Within HSE06, Hf-site Al paired with Hf-site La in HZO (HfZrO₄) [Pc] (polar orthorhombic phase, Hf and Zr in alternate (001) planes, charge -1, spin 1/2, about C1 symmetry, nucleus: Zr with 7 O at 2.02 to 2.28 Å, 2.28 Å from the atom with the most spin) (remark: this charge is never the stable one) is found to have a quadrupole coupling eQVzz/h of ⁹¹Zr of -35.8 MHz, a field-gradient asymmetry η of 0.85, a net spin on the atom (in its Voronoi cell) of -0.007 electrons, a net s spin on the atom (in its PAW sphere) of -0.002 electrons and a net d spin on the atom (in its PAW sphere) of -0.005 electrons.
Zr-site Ta paired with an O vacancy in m-zirconia (charge 0, spin 1/2, on the O site with 4 Zr at a mean 2.21 Å, about C1 symmetry, nucleus: Zr with 6 O at 2.04 to 2.31 Å, 3.32 Å from the atom with the most spin) was studied in DD-PBE0 on HSE06 geometries (remark: not checked against measurements), where its quadrupole coupling eQVzz/h of ⁹¹Zr equals -27.8 MHz.